Simulation summary

r2SCAN+U predicts that Zn2Ni3O8 in C2/m has a distance to the convex hull of 81 meV/atom and a mass density of 5.73 g/cc.

r²SCAN gives ZnGaAlS4 in I-4, no. 82 a distance to the convex hull of 3 meV/atom, a cohesive energy (E_coh) of 3.86 eV atom⁻¹ and a mass density of 3.29 g/cc.

r2SCAN+U predicts that SrCaCrNbO6 in Pc, no. 7 has a distance to the convex hull of 13 meV/atom and a mass density of 5.15 g/cc.

r²SCAN predicts that Cu2AlBSe4 in I-4, no. 82 has a distance to the convex hull of 35 meV/atom, a cohesive energy (E_coh) of 3.92 eV atom⁻¹ and a mass density of 5.20 g/cc.